Fm-3m Ni(100) on I-42m Zr3GeO8(001) by r2SCAN+rVV10 with HSE06 band edges (remark: this method failed a lab check: a barrier's change between two metals on one substrate) -> barrier height Φ_Bn 1.27 eV, barrier height Φ_Bp 4.45 eV
TiSi2 (010) [Cmcm] on top of AgScO2 (01-12) by r2SCAN+rVV10 with HSE06 band edges (remark: this method failed a lab check: a barrier's change between two metals on one substrate) -> barrier height Φ_Bn 0.904 eV, barrier height Φ_Bp 2.62 eV
W(110) on ZrO2(100) (polar orthorhombic hafnia structure) by r2SCAN+rVV10 with HSE06 band edges -> barrier height Φ_Bn 1.41 eV
Os (0001)/β-gallia-type Ga2O3 (010) interface by r2SCAN+rVV10 with HSE06 band edges -> barrier height Φ_Bn 1.13 eV